First-principles data

Ti2IrPtCu2In2 (P-4m2) was studied in DFT-r2SCAN, where its Ti 3d electron count per atom (filled states) equals 2.9, its occupied Ti 3d band centre relative to E_F equals -2.09 eV, its Ir 5d electron count per atom (filled states) equals 8.1, its occupied Ir 5d band centre relative to E_F equals -2.99 eV, its Pt 5d electron count per atom (filled states) equals 9.0 and its occupied Pt 5d band centre relative to E_F equals -3.85 eV.
AgBi2SbTe4 (P2/m) was studied in r2SCAN+rVV10, where its Ag 4d electron count per atom (filled states) equals 9.9, its occupied Ag 4d band centre relative to E_F equals -4.55 eV, its Bi 6s electron count per atom (filled states) equals 2.0, its occupied Bi 6s band centre relative to E_F equals -11.34 eV, its Bi 6p electron count per atom (filled states) equals 2.8 and its occupied Bi 6p band centre relative to E_F equals -3.61 eV.